Simulation summary

| Crystal | System | Functional | Remark | Result |
|---|---|---|---|---|
| amorphous Al2O3 film surface with an areal OH density of 7.2/nm² | reaction MoCl5 → MoCl4* + Cl* at a full inhibitor layer of ethanol (bound by EtOH + OH* → C2H5O* + H2O; 5.4 per nm²), in-plane cell area 1.11 nm² | HSE06-D3(BJ)//r2SCAN+rVV10 | not checked against measurements; one patch of a glass that a learned potential made; the slab has a lower form; the top may be a constrained point on the way into the layer | transition-state energy relative to the separated reactants 0.17 eV; ETS(inhibited) − ETS(uninhibited), each at its best site 2.14 eV |
| pristine Ru(0001) | reaction Hf(NMe2)4 → C8H23HfN4* + H* (by C-H scission; Hf(NMe2)4 = tetrakis(dimethylamido)hafnium) at a full inhibitor layer of trimethylamine (bound by NMe3 → C3H8N* + ½ H2; 3.2 per nm²), less one molecule per cell,, in-plane cell area 1.57 nm² | r2SCAN+rVV10 | not checked against measurements | transition-state energy relative to the separated reactants -0.32 eV; activation barrier relative to the adsorbed state 0.76 eV; ETS(inhibited) − ETS(uninhibited), each at its best site 3.25 eV; reaction energy to the adsorbed products, relative to the separated reactants -1.12 eV |
| pristine W(110) | reaction [C8H20NSi]* + HfCl4 → Cl* + [C8H20NSi]HfCl3* at a full inhibitor layer of butyl(dimethylamino)dimethylsilane (bound by SiMe2(nBu)(NMe2) → SiC8H20N* + ½ H2; 2.0 per nm²), less one molecule per cell,, in-plane cell area 1.48 nm² | rev-vdW-DF2//r2SCAN+rVV10 | not checked against measurements; from a constrained structure, not a true saddle | transition-state energy relative to the separated reactants 0.53 eV; activation barrier relative to the adsorbed state 1.04 eV |
| pristine Cu(111) | reaction [C4H9S]* + HfCp(NMe2)3 → NMe2* + [C4H9S]Hf(C5H5)(NMe2)2* (HfCp(NMe2)3 = (cyclopentadienyl)tris(dimethylamido)hafnium) at a full inhibitor layer of diethyl sulfide (bound by Et2S → C4H9S* + ½ H2; 2.7 per nm²), in-plane cell area 1.48 nm² | optB88-vdW//r2SCAN+rVV10 | not checked against measurements; an unconfirmed saddle | transition-state energy relative to the separated reactants 1.22 eV; activation barrier relative to the adsorbed state 2.16 eV |
| amorphous Si3N4 with 4.3 NH2 and 4.3 NH per nm² | reaction [C4H10O3Si]H* + RuO4 → [C4H10O3Si]ORuO2(OH)* at a full inhibitor layer of butyltrihydroxysilane (bound by Si(nBu)(OH)3 + NH2* → SiC4H11O3* + NH3; 3.4 per nm²), less one molecule per cell,, 1.16 nm² cell | optB88-vdW//r2SCAN+rVV10 | not checked against measurements; its edge-sharing tetrahedra may be unusually reactive; one patch of a glass that a learned potential made; the reference layer relaxed to a lower form; the slab has a lower form | transition-state energy relative to the separated reactants 0.42 eV; activation barrier relative to the adsorbed state 1.37 eV; reaction energy to the adsorbed products, relative to the separated reactants -0.93 eV |
| glassy SiO2 | reaction Si-O + HBr → Si-Br + H-O of one molecule with one Si-O bond, site selected as typical, Si–O distance 1.62 Å, first shell of 4 O for the attacked Si and 2 Si for the leaving O, Si–O–Si = 128° | rev-vdW-DF2 on r2SCAN+rVV10 geometries | barely checked against measurements; a learned potential made the glass; probably about 0.2 eV too low, to judge by coupled cluster on molecules | saddle-point energy (isolated molecule + pristine glass taken as zero) 1.58 eV; activation energy relative to the molecule's lowest-energy state next to the bond 0.85 eV |
| bare Mo(110) | reaction Mo(CO)6 → Mo(CO)5* + CO* at a full inhibitor layer of 2,2,6,6-tetramethyl-3,5-heptanedione (enol) (bound by Hthd → C11H19O2* + ½ H2; 1.3 per nm²), 1.54 nm² cell | optB88-vdW//r2SCAN+rVV10 | not checked against measurements; from a constrained structure, not a true saddle; the top may be a constrained point on the way into the layer | transition-state energy relative to the separated reactants -0.43 eV; ETS(inhibited) − ETS(uninhibited), each at its best site 3.88 eV |
| organosilicate glass (SiCOH) with CH2 as a quarter of its bridges (modelled as Si32C16O48H32) | reaction Si-C + HF → Si-F + H-C of one molecule with one Si-C bond, at one 1.86 Å bond picked as typical, with the attacked Si bonded to 2 O and 2 C, and the leaving C to 2 H and 2 Si at angles of 108°, 110° and 118° to the bond | r2SCAN on r2SCAN+rVV10 geometries | barely checked against measurements; the glass is a bond-switching model; probably about 0.2 eV too low, to judge by coupled cluster on molecules | saddle-point energy (isolated molecule + pristine glass taken as zero) 1.63 eV; activation energy relative to the molecule's lowest-energy state next to the bond 2.06 eV |
| hydroxylated monoclinic ZrO2 (-111) surface with a bridging OH density of 4.5 nm⁻² | reaction [C5H13O2Si]* + Ru(EtCp)2 → EtCp* + [C5H13O2Si]Ru(EtCp)* (Ru(EtCp)2 = bis(ethylcyclopentadienyl)ruthenium) at a full inhibitor layer of trimethoxy(propyl)silane (bound by Si(nPr)(OMe)3 + H* → SiC5H13O2* + CH4O; 2.3 per nm²), in-plane cell area 1.33 nm² | ωB97M-V//r2SCAN+rVV10 | not checked against measurements; from a constrained structure, not a true saddle | transition-state energy relative to the separated reactants 4.47 eV; activation barrier relative to the adsorbed state 5.24 eV |
| bare TiN(100) surface | reaction HfCl4 → HfCl3* + Cl* at a full inhibitor layer of butanethiol (bound by BuSH → C4H9S* + ½ H2; 5.6 per nm²), in-plane cell area 1.78 nm² | rev-vdW-DF2//r2SCAN+rVV10 | not checked against measurements; from a constrained structure, not a true saddle; the inhibitors move aside, over an unknown barrier; the reference layer relaxed to a lower form; the top may be a constrained point on the way into the layer | transition-state energy relative to the separated reactants 2.37 eV; activation barrier relative to the adsorbed state 2.66 eV; ETS(inhibited) − ETS(uninhibited), each at its best site 4.04 eV |
| amorphous HfO2 with 6.7 OH per nm² | reaction O-H* + Hf(OtBu)4 → O-Hf(OtBu)3* + tBuOH (Hf(OtBu)4 = tetrakis(tert-butoxo)hafnium) at a full inhibitor layer of acetic acid (bound by AcOH + OH* → C2H3O2* + H2O; 6.7 per nm²), less one molecule per cell,, 1.19 nm² cell | rev-vdW-DF2//r2SCAN+rVV10 | not checked against measurements; a higher saddle may lie on the way; a surface atom is drawn up, over an unknown barrier; an unconfirmed saddle; one patch of a glass that a learned potential made | transition-state energy relative to the separated reactants 0.40 eV; ETS(inhibited) − ETS(uninhibited), each at its best site 1.91 eV |
| organosilicate glass (SiCOH) with two methyl groups to three Si (modelled as Si27C18O45H54) | reaction Si-O + H2O → Si-OH + H-O of one molecule with one Si-O bond, at one 1.61 Å bond picked for a low transition state, with the attacked Si bonded to 4 O, and the leaving O to 2 Si at an angle of 133° to the bond | PBE0-D3(BJ) on r2SCAN+rVV10 geometries | barely checked against measurements; the glass is a bond-switching model; probably about 0.2 eV too low, to judge by coupled cluster on molecules | saddle-point energy (isolated molecule + pristine glass taken as zero) 1.00 eV; activation energy relative to the molecule's lowest-energy state next to the bond 1.11 eV |
| bare Co(0001) | reaction MoCl5 → MoCl4* + Cl* at a full inhibitor layer of acetylacetone (enol) (bound by Hacac → C5H7O2* + ½ H2; 2.7 per nm²), less one molecule per cell,, 1.47 nm² cell | rev-vdW-DF2//r2SCAN+rVV10 | not checked against measurements | transition-state energy relative to the separated reactants -3.05 eV; activation barrier relative to the adsorbed state 0.94 eV; reaction energy to the adsorbed products, relative to the separated reactants -3.37 eV |
| phosphosilicate glass with one P to eight Si (modelled as Si32P4O74) | reaction Si-O + HF → Si-F + H-O of one molecule with one Si-O bond, at one 1.61 Å bond picked as typical, with the attacked Si bonded to 4 O, and the leaving O to 2 Si at an angle of 162° to the bond | r2SCAN+rVV10 | barely checked against measurements; the glass is a bond-switching model; probably about 0.2 eV too low, to judge by coupled cluster on molecules; a higher saddle may lie on the way | saddle-point energy (isolated molecule + pristine glass taken as zero) 1.19 eV; activation energy relative to the molecule's lowest-energy state next to the bond 1.95 eV |
| Cu2O(100) with 5.6 bridging OH per nm² (a model of copper's native oxide) | reaction O-H* + Hf(NMe2)4 → O-Hf(NMe2)3* + HNMe2 (Hf(NMe2)4 = tetrakis(dimethylamido)hafnium) at a full inhibitor layer of ethanol (bound by EtOH + OH* → C2H5O* + H2O; 5.6 per nm²), less one molecule per cell,, 1.43 nm² cell | r2SCAN+rVV10 | not checked against measurements | transition-state energy relative to the separated reactants 0.25 eV; activation barrier relative to the adsorbed state 0.93 eV; reaction energy to the adsorbed products, relative to the separated reactants -0.39 eV; reaction energy to the fully separated products, referenced to the separated reactants -0.38 eV |